Calculated properties

Mg3In3Si2 [Pm] (-1.2% biaxial strain in the (001) plane) was studied in PBE, where its d_max from In to its first coordination shell equals 3.581 Å and its lattice strain Δd/d0 of the (001) planes equals 1.120 %.
Within PBEsol, Cu3In2AlO6 [C2/m] (biaxially strained by +4.5% in the (010) plane) is found to have a d_max from In to its first coordination shell of 2.262 Å and a lattice strain Δd/d0 of the (010) planes of -3.469 %.
Within PBEsol, orthorhombic InS (biaxially strained by -2.25% in the (001) plane) is found to have a d_max from In to its first coordination shell of 2.736 Å and a lattice strain Δd/d0 of the (001) planes of 1.371 %.
In2GaAsSb2 [Imm2] (biaxially strained by +2.4% in the (010) plane) was studied in r2SCAN, where its d_max from In to its first coordination shell equals 2.851 Å and its lattice strain Δd/d0 of the (010) planes equals -1.363 %.
Within PBEsol, YSc4In2N7 [Cm] (uniaxially strained by +2.4% along [010]) is found to have a d_max from In to its first coordination shell of 2.399 Å and an avg. transverse strain εT of -0.493 %.
Within PBE+D3(BJ), In3NSb2 [Immm] is found to have a d_max from In to its first coordination shell of 2.694 Å.
Within PBE, InGaP2 [Pmn21] (biaxially strained by -2.25% in the (001) plane) is found to have a d_max from In to its first coordination shell of 2.560 Å and a lattice strain Δd/d0 of the (001) planes of 2.103 %.
In2GaP3 [Imm2] was studied in PBEsol, where its d_max from In to its first coordination shell equals 2.545 Å.